* monoclinic (P21/c) HfO2 with Ca on 3.12% of the cation sites and compensating vacancies on 1.56% of the O sites, clamped to the polar phase's (001) plane at -3% biaxial strain, in its own lowest orientation, one quasi-random Hf31CaO63 cell: LDA (remark: not checked against measurements) mean static permittivity (at fixed strain) 16.3, static permittivity normal to the film (at fixed strain, with its long axis along the film's normal and its twofold axis in the film's plane) 14.2, mean optical permittivity 4.98, lowest principal static permittivity (at fixed strain) 13.9, middle principal static permittivity (at fixed strain) 17.0, highest principal static permittivity (at fixed strain) 18.0
* fluorinated monoclinic HfO<sub>2</sub>(-111) surface (18.3 F/nm²), C atom (bonded to 3 H and C; one of 2 alike) of intact adsorbed iPrOH, θ = 0.76 nm⁻²: HSE06 ΔSCF on r2SCAN+rVV10 geometries (remark: not checked against measurements; the surface is metastable, as it has a lower form; a bond of the surface opens) core-level C 1s binding-energy shift (relative to C bonded to 3 H and C in gaseous iPrOH) 0.34 eV
* Ba<sub>2</sub>Mg<sub>3</sub>Si<sub>4</sub> (C2/m, no. 12), r2SCAN cell and atomic positions, with c > a > b: r2SCAN + Boltzmann transport with a constant mean free path (remark: not checked against measurements) transverse orbital magnetoresistance Δρ/ρ (averaged over three axes, with field times mean free path at 100 T nm) 7.2 %, transverse orbital magnetoresistance Δρ/ρ (averaged over three axes, with field times mean free path at 1000 T nm) 200 %, longitudinal orbital magnetoresistance Δρ/ρ (averaged over three axes, with field times mean free path at 100 T nm) 3.3 %, longitudinal orbital magnetoresistance Δρ/ρ (averaged over three axes, with field times mean free path at 1000 T nm) 44 %
* titanium nitride (TiN) (Fm-3m, no. 225), uniaxial tension along [111] superimposed on a constant hydrostatic pressure of 4 GPa, other stress components relaxed, stress and strain relative to the hydrostatic state: RPBE (remark: past the first instability in r2SCAN) true tensile stress (at 47.5% tensile strain) 99.4 GPa
* Sc in place of Hf at the 180° domain wall on (100) in polar orthorhombic (Pca21) HfO2, with the tetragonal pattern kept and the polar layers in register, charge -1, defect at (0, 0, 0) of the non-polar parent's cell, one defect per 51 Å² of wall, wall moving with oxygen staying in its cation tetrahedron: r2SCAN+rVV10 (remark: not checked against measurements; the fixed cell favours places midway through a step; depends on the cell's width; uncorrected for its images' field, which can attract the wall) barrier for the wall to step through the defect (easier direction) 0.306 eV, barrier for the wall to step through the defect (harder direction) 0.309 eV, highest overall climb for the wall to pass the defect (easier direction) 0.326 eV, highest overall climb for the wall to pass the defect (harder direction) 0.327 eV
* neutral complex [Ni(C<sub>4</sub>H<sub>4</sub>O<sub>5</sub>)(H<sub>2</sub>O)<sub>5</sub>] in water, octahedral, triplet, ligand bound by 1 carboxyl O, protonated at alcohol O; ligand, in any protonation state: L-malate: B3LYP-D4/C-PCM with no outer waters highest harmonic wavenumber 3828 cm-1
* hydrogenated amorphous SiCN with 21 atomic percent hydrogen (simulated as Si<sub>46</sub>N<sub>32</sub>C<sub>26</sub>H<sub>28</sub>), one Xe atom, lowest-energy site in one cell, centered 1.7 Å from the nearest atom of the pristine glass, shortest contact Xe–H 2.56 Å: PBE0-D3(BJ) on r2SCAN+rVV10 geometries (remark: not checked against measurements; the glass is a bond-switching model; bonds of the glass change; counted from a lower form of the glass) solution energy (from the free gas, negative if bound) -0.35 eV
* gaseous Si(vinyl)Cl⁺, doublet, cation of: chloro(vinyl)silicon: ωB97X-D3(BJ) Si-C distance (center to ligand) 1.811 Å, Si-Cl distance 1.967 Å, C-Si-Cl angle 120 degrees
* 4H-silicon carbide (P6<sub>3</sub>mc, no. 186), Zn<sub>i</sub> diffusion, path: the lowest for long-range travel within one plane, charge +2: PBEsol (remark: not checked against measurements) lowest principal value of the saddle's elastic dipole less the ground state's orientation average (positive if it expands the crystal) -5.8 eV, middle principal value of the saddle's elastic dipole less the ground state's orientation average (positive if it expands the crystal) -1.5 eV, highest principal value of the saddle's elastic dipole less the ground state's orientation average (positive if it expands the crystal) 11.7 eV
* one CO molecule on free-standing monolayer h-BN with a triangular nine-atom hole (six B and three N) whose 9 rim atoms each carry one H, in its physisorption well on the way out: r2SCAN+rVV10 distance of its centre of mass from the sheet's mid-plane 3.19 Å, lateral distance of its centre of mass from the defect's centre 4.54 Å, angle between the line from the molecule's O to its C and the normal that points away from the sheet 102 degrees, Bader charge of the molecule -0.01 e, shortest distance from the molecule's C to the sheet's B 3.14 Å, shortest distance from the molecule's C to the sheet's N 3.30 Å
* O-deficient, Be-doped monoclinic ZrO<sub>2</sub> (P21/c), 3.12% of cation sites holding Be and 1.56% of O sites empty for charge neutrality, epitaxially strained to the (001) plane of the polar phase at -2% biaxial strain, in its own lowest-energy orientation, single Zr<sub>31</sub>BeO<sub>63</sub> SQS: PBEsol (remark: not checked against measurements) mean static permittivity (at fixed strain) 19.4, static permittivity normal to the film (at fixed strain, with its long axis along the film's normal and its twofold axis in the film's plane) 16.4, mean optical permittivity 5.24, lowest principal static permittivity (at fixed strain) 16.2, middle principal static permittivity (at fixed strain) 20.7, highest principal static permittivity (at fixed strain) 21.2
* gas-phase reaction MoCl5(PMe3) → MoCl5 + PMe3: ωB97M-V//PBE0-D3(BJ) (remark: this method missed its lab check) bond dissociation enthalpy at 298 K 138.7 kJ/mol, Gibbs energy of reaction at 298 K and 1 bar 90 kJ/mol, Gibbs energy of reaction at 500 K and 1 bar 56 kJ/mol, Gibbs energy of reaction at 700 K and 1 bar 22 kJ/mol
* N(Si)2 dangling-bond defect near the interfaces of Si<sub>3</sub>N<sub>4</sub> with the polar faces of GaN, 3.3 Å into the amorphous Si3N4 from interface 2, the N face, (000-1), of GaN against Si3N4, total charge 0, reaction: N• + H2 → N-H + H: RPBE (remark: one path at one site in one model; the released atom ends up bonded, not free; more than one step, with one saddle converged; not checked against measurements) energy of the transition state relative to the neutral dangling bond alone and H2 in the gas 1.05 eV
* amorphous mixed oxide of indium, gallium and zinc in the atomic proportions 2:1:1, In atom (bonded to 6 O; 2.79 Å from the defect) at interstitial H (charge +1; as a hydroxyl; nearest metals In at 2.7 Å, In at 2.7 Å, In at 2.8 Å, In at 3.2 Å and Ga at 3.4 Å): r2SCAN (remark: not checked against measurements; a learned potential made the glass; without the cell's charged background, about 0.2 eV higher per unit of positive charge; with the core hole its sign may differ) initial-state In 1s binding-energy shift (relative to its element's mean in the defect-free film) -0.33 eV, initial-state In 1s binding-energy shift (relative to the same atom without the defect) 0.28 eV
* β-silicon nitride (P6<sub>3</sub>/m, no. 176), antisite N on the Si sublattice, charge +2, spin 1/2, about Cs symmetry, nucleus: N with 2 Si at 1.72 Å, with the most spin: PBEsol on HSE06 geometries isotropic ¹⁴N hyperfine coupling a 16.9 MHz, axial ¹⁴N hyperfine coupling b (A∥ = a + 2b) 31.4 MHz, quadrupole coupling eQVzz/h of ¹⁴N 4.30 MHz, net spin on the atom (in its Voronoi cell) 0.665 electrons
* CH<sub>3</sub>CH<sub>2</sub>CH<sub>2</sub>CH_ads → CH<sub>3</sub>CH<sub>2</sub>CH<sub>2</sub>C_ads + H_ads on aluminum-terminated RuAl(100): RPBE//rev-vdW-DF2 activation barrier from the adsorbed reactant 1.72 eV
* amorphous SiO2 between Pt(111) electrodes, O atom (bonded to 2 Si at 1.61 to 1.62 Å with an angle of 169°; 4.9 Å into the amorphous SiO2 from the electrode's outer plane) in a stack: LAK ΔSCF on r2SCAN geometries (remark: atoms' shifts narrowly missed their lab check; one small model of the interface; the stack has a lower, rebuilt form; the shift's zero is unsure by a few tenths of an eV) core-level O 1s binding-energy shift (relative to the mean line 3 to 5.5 Å from the metal in the amorphous SiO2) 0.25 eV
* alpha-quartz SiO2 (P3221), Al on Si's site next to As on Si's site, charge -1, spin 1/2, about C1 symmetry, nucleus: Al with 4 O at 1.72 to 1.75 Å, part of the defect, 3.15 Å from the atom with the most spin: HSE06 (remark: this charge is never the stable one; the isotropic part lacks core polarization) isotropic ²⁷Al hyperfine coupling a -1.73 MHz, axial ²⁷Al hyperfine coupling b (A∥ = a + 2b) -0.29 MHz
* Ru(0001), with a quarter layer of O in hcp hollows (2×2), surface Ru atom (bonded to O and 9 Ru, and to O of the adsorbate; 1.1 Å below the adsorbate-free surface's top heavy atom; one of 2 alike) beside intact adsorbed O2, coverage 0.99 per nm²: r2SCAN+rVV10 (remark: at best metastable, as a reacted form is lower) bond length Ru-O 2.03 Å, shortest bond length Ru-Ru 2.55 Å, longest bond length Ru-Ru 2.87 Å, bond length Ru-O (to the adsorbate) 2.09 Å
* gaseous ZrCpF3, name: (cyclopentadienyl)trifluorozirconium: ωB97M-V//ωB97X-D3(BJ) Zr 4d share of the extra electron's orbital in the relaxed anion 66 %, Zr 5s share of the extra electron's orbital in the relaxed anion 13 %, C 2p share of the extra electron's orbital in the relaxed anion 8 %, F 2p share of the extra electron's orbital in the relaxed anion 7 %, share of the extra electron's orbital in the relaxed anion that lies outside the free atoms' occupied shells 5 %, root-mean-square radius of the extra electron's orbital in the relaxed anion 1.8 Å
* Ir (Fm-3m), in tension along [211], other stresses relaxed: r2SCAN lowest phonon frequency (over a small supercell's wavevectors without the translations, negative if imaginary, at 5% tensile strain) 1.90 THz
* dissociation of adsorbed CH<sub>3</sub>C into adsorbed CH<sub>2</sub>C and H on Si/Ti-terminated C54 TiSi<sub>2</sub>(131) (a < b < c setting): rev-vdW-DF2 (remark: this method missed its lab check) activation barrier from the adsorbed reactant 0.55 eV
* zinc-blende gallium arsenide (F-43m, no. 216), H interstitial next to a substitutional Be impurity at the Ga site, charge 0, C3v symmetry, local vibrational mode: the highest of 4, mainly a stretch of As-H: r2SCAN (remark: rough, as the stretch pulls hard on its neighbours) isotope shift of the harmonic wavenumber (D in place of the defect's H) -606.8 cm-1, harmonic H/D wavenumber ratio (D in place of the defect's H) 1.406
* amorphous InGaZnO4, Ga atom (bonded to 5 O at 1.86 to 2.24 Å), defect-free, quenched sample 6: HSE06 on r2SCAN geometries (remark: such values missed their lab check; a learned potential made the glass) quadrupole coupling C_Q of ⁷¹Ga -22.7 MHz